Computed values

Compound	Case	Theory	Remark	Stable charge with the Fermi level at the VBM of ZnO [e]	Stable charge with the Fermi level at the CBM of ZnO [e]
O monovacancy near the interface of ZnO(11-20) capped with amorphous Al2O3	5.6 Å into the ZnO from interface 2, at a site bonded to 4 Zn	HSE06	one site in one model; shallow levels aren't counted	2	0.00